First-principles data

[r2SCAN with HSE06 band edges] CaCuP in P63/mmc: p type limit above valence band = -1.90 eV, n type limit below conduction band = 0.04 eV
[r2SCAN with HSE06 band edges] SrAg2SiS4 in I222: p type limit above valence band = -1.13 eV, n type limit below conduction band = 1.45 eV
[r2SCAN+rVV10 with HSE06 band edges] Ge3SeS2 in P21/m: p type limit above valence band = -0.48 eV, n type limit below conduction band = 0.71 eV
[r2SCAN+rVV10 with HSE06 band edges] ordered Mg0.2Cd0.8Se in I-4: p type limit above valence band = 0.01 eV, n type limit below conduction band = -0.67 eV
[r2SCAN with HSE06 band edges] Cs2HfF6 in P-3m1 (remark: only lower bounds): p type limit above valence band = 0.98 eV, n type limit below conduction band = 0.60 eV
[r2SCAN with HSE06 band edges] cubic Lu2O3: p type limit above valence band = 0.39 eV, n type limit below conduction band = -0.25 eV
[r2SCAN with HSE06 band edges] TbErAg2Se4 in Cmm2: p type limit above valence band = -0.24 eV, n type limit below conduction band = 0.89 eV
[r2SCAN with HSE06 band edges] Ag2ZnSiSe4 in I-4: p type limit above valence band = 0.22 eV, n type limit below conduction band = 0.75 eV
[r2SCAN with HSE06 band edges] ordered AlSb0.125As0.875 in F-43m: p type limit above valence band = -0.33 eV, n type limit below conduction band = -0.70 eV
[r2SCAN with HSE06 band edges] PbAs2O6 in P-31m: p type limit above valence band = 0.61 eV, n type limit below conduction band = 1.03 eV
[r2SCAN with HSE06 band edges] pseudocubic Si3P4 in P-43m: p type limit above valence band = 0.15 eV, n type limit below conduction band = -1.60 eV
[r2SCAN+rVV10 with HSE06 band edges] SrLaAsSe in R3m: p type limit above valence band = 0.48 eV, n type limit below conduction band = -0.05 eV
[r2SCAN+rVV10 with HSE06 band edges] α-SnO in P4/nmm: p type limit above valence band = -0.62 eV, n type limit below conduction band = -0.64 eV
[r2SCAN with HSE06 band edges] TiO2-B: p type limit above valence band = 1.67 eV, n type limit below conduction band = -0.53 eV
[r2SCAN with HSE06 band edges] Ba2LaSbO6 in R-3: p type limit above valence band = 1.12 eV, n type limit below conduction band = 1.80 eV
[r2SCAN with HSE06 band edges] weberite-type Y3TaO7 in C2221: p type limit above valence band = 1.33 eV, n type limit below conduction band = 0.99 eV